{"compound": "S1 Te1 W1", "space_group": "C2/m", "system": "two-dimensional structure, layer count 2", "method": "DFT-PBE", "VBM depth below vacuum [eV]": 4.6}